| Compound | Space group | System | Functional | Remark | Result |
|---|---|---|---|---|---|
| Si₃C | P6̄m2 | substitutional P on the C site (P_C), 1 in 8 | SevenNet-l3i5 (machine-learned potential) | - | substitution energy -1.54 eV |
| L10 NiPt | P4/mmm | - | DFT-PBEsol | - | unit cell dimension a 2.684 Å; c lattice constant 3.566 Å |
| Ba₄ZnCuH₁₂ | Cmmm | - | DFT-PBEsol | doubtful: it relaxed to a cell whose proportions differ from the given one's by over 8% | DOS within ~0.4 eV of EF 0.129 states/eV per atom; mixing enthalpy with respect to I4/mmm Ba₂CuH₆ and I4/mmm Ba₂ZnH₆ 7.699 meV/atom |
| Rb₂OsF₆ | Fm3̄m | neutral F vacancy (V_F), 36-atom cell, from the pure elements | DFT-r2SCAN | doubtful: the cells may differ in a second way, such as a distortion that only some of them made, so their differences needn't come from the stated change | defect formation enthalpy ΔHf 4.16 eV |